We ran DFT-r2SCAN on Mg2CoIrGe2 in Ibam, #72 and found that its plasma frequency ωp is 3.06 eV, its √⟨v_F²⟩ is 3.64 ×10⁵ m/s, its ρ·λ is 20.6 ×10⁻¹⁶ Ω m², its lowest Drude plasma frequency is 2.68 eV, its plasma frequency along the direction where it is highest is 3.49 eV and its ρ0λ along the best axis is 15.8 ×10⁻¹⁶ Ω m².
When Ta2Ni2Rh in P4/mbm, #127 is calculated with DFT-r2SCAN, the plasma frequency ωp is 3.35 eV, the √⟨v_F²⟩ is 4.25 ×10⁵ m/s, the ρ·λ is 18.9 ×10⁻¹⁶ Ω m², the lowest Drude plasma frequency is 2.51 eV, the plasma frequency along the direction where it is highest is 4.60 eV and the ρ0λ along the best axis is 10.1 ×10⁻¹⁶ Ω m².
We ran DFT-r2SCAN on TaNbNiPt in P4mm, #99 and found that its plasma frequency ωp is 4.72 eV, its √⟨v_F²⟩ is 5.18 ×10⁵ m/s, its ρ·λ is 11.9 ×10⁻¹⁶ Ω m², its lowest Drude plasma frequency is 3.85 eV, its plasma frequency along the direction where it is highest is 5.10 eV and its ρ0λ along the best axis is 10.2 ×10⁻¹⁶ Ω m².
We ran DFT-r2SCAN on MgGaAl in P-6m2, #187 and found that its plasma frequency ωp is 8.91 eV, its √⟨v_F²⟩ is 12.9 ×10⁵ m/s, its ρ·λ is 8.56 ×10⁻¹⁶ Ω m², its lowest Drude plasma frequency is 8.61 eV, its plasma frequency along the direction where it is highest is 9.05 eV and its ρ0λ along the best axis is 8.37 ×10⁻¹⁶ Ω m².
When SrHf2S4 in Cmcm, #63 is calculated with DFT-r2SCAN, the plasma frequency ωp is 2.08 eV, the √⟨v_F²⟩ is 3.53 ×10⁵ m/s, the ρ·λ is 44.8 ×10⁻¹⁶ Ω m², the lowest Drude plasma frequency is 1.18 eV, the plasma frequency along the direction where it is highest is 2.72 eV and the ρ0λ along the best axis is 32.7 ×10⁻¹⁶ Ω m².
We ran DFT-r2SCAN on Nb4CN in C2/m, #12 and found that its plasma frequency ωp is 4.86 eV, its √⟨v_F²⟩ is 5.29 ×10⁵ m/s, its ρ·λ is 12.0 ×10⁻¹⁶ Ω m², its lowest Drude plasma frequency is 4.67 eV, its plasma frequency along the direction where it is highest is 5.15 eV and its ρ0λ along the best axis is 10.8 ×10⁻¹⁶ Ω m².
We ran DFT-r2SCAN on ScZr4Pt5Sn5 in R3m, #160 and found that its plasma frequency ωp is 1.40 eV, its √⟨v_F²⟩ is 2.35 ×10⁵ m/s, its ρ·λ is 61.1 ×10⁻¹⁶ Ω m², its lowest Drude plasma frequency is 1.03 eV, its plasma frequency along the direction where it is highest is 1.56 eV and its ρ0λ along the best axis is 49.5 ×10⁻¹⁶ Ω m².
When TiFe4Rh in F-43m, #216 is calculated with DFT-r2SCAN, the plasma frequency ωp is 3.20 eV, the √⟨v_F²⟩ is 2.46 ×10⁵ m/s, the ρ·λ is 14.3 ×10⁻¹⁶ Ω m² and the spin polarization of the current is 31 %.